DFT results

## TiI4 adsorbate on a hydroxylated α-Al2O3(0001) surface with a bridging OH coverage of 15.3 per nm², molecularly adsorbed at 0.73 per nm²
rev-vdW-DF2//r2SCAN+rVV10 results
remark: not checked against measurements
energy of adsorption, negative when adsorption is favorable: -1.43 eV

## CHF3 adsorbed on H-terminated Si(111), with one H on each top Si atom, molecularly adsorbed at 0.87 per nm²
rev-vdW-DF2//r2SCAN+rVV10 results
remark: not checked against measurements
energy of adsorption, negative when adsorption is favorable: -0.12 eV

## C2H4 on NH2/NH-covered amorphous Si3N4 (4.3 and 4.3 per nm², respectively), molecularly adsorbed at 0.86 per nm²
r2SCAN+rVV10 results
remark: not checked against measurements; one small patch, and a learned potential made the glass; the surface is metastable, as it has a lower form; at best metastable, as a reacted form is lower in r2SCAN+rVV10
energy of adsorption, negative when adsorption is favorable: -0.34 eV

## SiH2F2 adsorbed on Ir(211)
rev-vdW-DF2 results
remark: this method missed its lab check; some starts fell apart, so it may be short-lived
E_ad (negative = bound): -0.31 eV
formation energy referenced to gas-phase HF, SiH4 and H2: -2.79 eV

## adsorbed CH3CHNCH3 on Al-terminated θ-CuAl2(001)
r2SCAN+rVV10//rev-vdW-DF2 results
remark: the same calculation in rev-vdW-DF2 missed its lab check
E_ad (negative = bound): -2.42 eV
formation energy referenced to gas-phase CH4, NH3 and H2: 1.49 eV

## SiMe3Cl adsorbed on bare monoclinic HfO2(001), molecularly adsorbed at 0.95 per nm²
RPBE-D3//r2SCAN+rVV10 results
remark: not checked against measurements; the surface is metastable, as it has a lower form; at best metastable, as a reacted form is lower in r2SCAN+rVV10; a bond of the surface opens
energy of adsorption, negative when adsorption is favorable: -0.99 eV

## AlI adsorbed on Cu(111)
rev-vdW-DF2 results
remark: this method missed its lab check
E_ad (negative = bound): -2.22 eV
formation energy with Al(s), HI(g) and H2(g) as reference states: -1.72 eV

## EtNH2 adsorbed on bare CoSi2(111), ending in a Si-Co-Si trilayer, molecularly adsorbed at 0.91 per nm²
rev-vdW-DF2 results
remark: not checked against measurements
energy of adsorption, negative when adsorption is favorable: -1.31 eV